{"compound": "amorphous InGaZnO4", "system": "In atom (bonded to 6 O; 2.54 Å from the defect) at interstitial H (charge +1; as a hydroxyl; nearest metals Zn at 2.2 Å, In at 2.5 Å, In at 2.6 Å, Ga at 2.6 Å and In at 2.7 Å)", "method": "r²SCAN", "remark": "such values missed their lab check, which had only other elements; a learned potential made the glass", "¹¹⁵In C_Q [MHz]": -97, "ηQ": 0.54}